Computed values

B4 OZn, B_{O} center by r2SCAN => Bader charge on B for defect charge state q = +3 2.40 e
tetragonal HfO2 in P42/nmc, tetragonal, B_{O} center by r2SCAN => Bader charge on B for defect charge state q = +5 2.43 e, Bader charge on B for defect charge state q = -3 -1.91 e
zircon-type HfO4Si, B_{O} center by r2SCAN => Bader charge on B for defect charge state q = -2 -2.20 e, Bader charge on B for defect charge state q = -3 -2.53 e
ferroelectric LiTaO3 in R3c, interstitial B by r2SCAN => Bader charge on B for defect charge state q = +3 2.41 e, Bader charge on B for defect charge state q = +1 1.67 e, Bader charge on B for defect charge state q = -1 0.87 e
alpha-N4Si3 in P31c, trigonal, B_{i} center by r2SCAN (remark: the guest may have taken a host atom's site) => Bader charge on B for defect charge state q = +1 2.25 e
monoclinic ordered Ga0.125Al0.875N in Cm, monoclinic, B_{Ga} center, chemically ordered alloy by r2SCAN => Bader charge on B for defect charge state q = 0 2.19 e
B3 AlAs, B_{i} center by r2SCAN => Bader charge on B for defect charge state q = +1 -0.60 e, Bader charge on B for defect charge state q = 0 -1.04 e, Bader charge on B for defect charge state q = -1 -1.56 e
α-Ga2O3 in R-3c, interstitial B by r2SCAN => Bader charge on B for defect charge state q = +3 2.41 e, Bader charge on B for defect charge state q = +1 1.41 e
diamond-cubic Ge in Fd-3m, cubic, B_{i} center by r2SCAN => Bader charge on B for defect charge state q = 0 -0.49 e, Bader charge on B for defect charge state q = -1 -0.51 e
HfZrO4 in Cmmm, B on O's site, on the 4j site with 2 Hf + 1 Zr neighbours at a mean 2.10 Å by r2SCAN => Bader charge on B for defect charge state q = +5 2.41 e, Bader charge on B for defect charge state q = +3 1.26 e, Bader charge on B for defect charge state q = -3 -1.81 e
ZrO2 in Pca21, interstitial B by r2SCAN => Bader charge on B for defect charge state q = +3 2.39 e, Bader charge on B for defect charge state q = -1 0.39 e
monoclinic ordered Sc0.125Al0.875N in Cm, monoclinic, B_{N} center, ordered compound, not a random alloy, Wyckoff site 2a, 4 × Al at d_avg = 1.94 Å by r2SCAN => Bader charge on B for defect charge state q = +4 0.77 e, Bader charge on B for defect charge state q = +3 -0.08 e, Bader charge on B for defect charge state q = +1 -1.79 e, Bader charge on B for defect charge state q = 0 -2.35 e, Bader charge on B for defect charge state q = -1 -2.89 e, Bader charge on B for defect charge state q = -2 -3.41 e
ferroelectric LiNbO3, B_{i} center by r2SCAN (remark: this charge state isn't settled) => Bader charge on B for defect charge state q = +3 2.41 e, Bader charge on B for defect charge state q = +1 1.93 e, Bader charge on B for defect charge state q = -1 1.04 e
Si2ON2 in Cmc21, interstitial B by r2SCAN => Bader charge on B for defect charge state q = +3 2.36 e, Bader charge on B for defect charge state q = +2 1.61 e, Bader charge on B for defect charge state q = +1 0.78 e, Bader charge on B for defect charge state q = 0 0.04 e, Bader charge on B for defect charge state q = -1 -0.32 e, Bader charge on B for defect charge state q = -2 -0.86 e
w-AlN, B_{Al} center by r2SCAN => Bader charge on B for defect charge state q = 0 2.19 e
alpha-quartz GeO2 in P3121, trigonal, B_{i} center by r2SCAN => Bader charge on B for defect charge state q = +3 2.44 e, Bader charge on B for defect charge state q = -1 1.79 e
triclinic ordered GeSe0.75S0.25 in P-1, triclinic, B_{Ge} center, chemically ordered alloy, 2i site, 3 Se neighbors, mean bond length 2.55 Å by r2SCAN+rVV10 => Bader charge on B for defect charge state q = +1 0.92 e, Bader charge on B for defect charge state q = -1 0.42 e
β-MoSi2 in P6222, B on Si's site by r2SCAN (remark: may be far off, from a poor partition) => Bader charge on B for defect charge state q = -1 -0.55 e
diamond (C), B_{C} center by r2SCAN => Bader charge on B for defect charge state q = 0 1.99 e, Bader charge on B for defect charge state q = -1 2.00 e
GeSi3 in P-4m2, interstitial B, an ordered alloy by r2SCAN (remark: this charge state isn't settled; may be far off, from a poor partition) => Bader charge on B for defect charge state q = -1 -1.71 e
zinc-blende Ge0.5Si0.5, B_{Si} center by r2SCAN => Bader charge on B for defect charge state q = -1 -0.31 e
anosovite-type N5Ta3, B_{N} center, Wyckoff position 4c, coordinated by 4 Ta at an average distance of 2.14 Å by r2SCAN => Bader charge on B for defect charge state q = +6 2.26 e, Bader charge on B for defect charge state q = +5 2.26 e, Bader charge on B for defect charge state q = +2 1.21 e, Bader charge on B for defect charge state q = 0 1.20 e, Bader charge on B for defect charge state q = -2 -1.46 e
tausonite (O3SrTi), B_{O} center by r2SCAN => Bader charge on B for defect charge state q = +5 2.37 e
monoclinic As2Se3 in P21/c, interstitial B by r2SCAN+rVV10 => Bader charge on B for defect charge state q = +3 0.99 e, Bader charge on B for defect charge state q = +1 0.63 e, Bader charge on B for defect charge state q = 0 0.63 e, Bader charge on B for defect charge state q = -1 0.64 e